Computed values

tungsten disulphide, S PKA, 2H polytype, bonded to 3 W, 150-atom supercell at 0 K, r2SCAN+rVV10 lattice, recoil along [0.8 -1 0.2 -0.14], 60° off a bond direction, passing 1.4 Å from the S atom 2.8 Å ahead / r2SCAN molecular dynamics / max. PKA displacement (E<sub>PKA</sub> = 6.91 eV) 1.48 Å / max. PKA displacement (E<sub>PKA</sub> = 9.95 eV) 3.19 Å / max. PKA displacement (E<sub>PKA</sub> = 11.9 eV) 3.58 Å / max. PKA displacement (E<sub>PKA</sub> = 13.1 eV) 3.82 Å / max. PKA displacement (E<sub>PKA</sub> = 14.3 eV) 5.89 Å
hafnium dioxide, Hf PKA, monoclinic (baddeleyite), β = 99° with a < b < c, 7-coordinated by O, N = 192, T = 0 K, recoil roughly 3° off a bond, towards that neighbour, 3° from the direction to a bonded neighbour, 112° from the c axis, 0.2 Å miss distance from the O atom 2.0 Å ahead / r2SCAN molecular dynamics / max. PKA displacement (E<sub>PKA</sub> = 42.8 eV) 2.77 Å / max. PKA displacement (E<sub>PKA</sub> = 46.9 eV) 2.99 Å / max. PKA displacement (E<sub>PKA</sub> = 51.4 eV) 3.32 Å
AlF3, recoiling F atom, α-AlF3 structure, bonded to 2 Al, 176-atom cell at 0 K, kicked along [-0.81 -0.19 1 0.1], 79° from pointing at a bonded neighbour, on a line that passes 0.8 Å from the F atom 3.3 Å ahead / r2SCAN molecular dynamics / max. PKA displacement (E<sub>PKA</sub> = 11.9 eV) 1.95 Å / max. PKA displacement (E<sub>PKA</sub> = 14.3 eV) 2.09 Å / max. PKA displacement (E<sub>PKA</sub> = 17.2 eV) 2.22 Å / max. PKA displacement (E<sub>PKA</sub> = 20.6 eV) 2.37 Å / max. PKA displacement (E<sub>PKA</sub> = 24.8 eV) 2.63 Å / max. PKA displacement (E<sub>PKA</sub> = 29.7 eV) 2.71 Å